DFT results

[DFT (r2SCAN)] sodium metaphosphate-I: average electron effective mass = 0.54 m0
[DFT (r2SCAN)] Sr2PtN2 (I4/mmm): average electron effective mass = 1.80 m0
[r2SCAN+rVV10] Zn2Sn2SbAs3 (C2): average electron effective mass = 0.03 m0
[DFT (r2SCAN)] B3H4Na3O8 (Cc, no. 9): average electron effective mass = 0.56 m0